Calculated properties

| crystal | symmetry | theory | mean atomic volume [A^3/atom] |
|---|---|---|---|
| TiHf2SiO8 | Pm | GGA-PBEsol | 10.7 |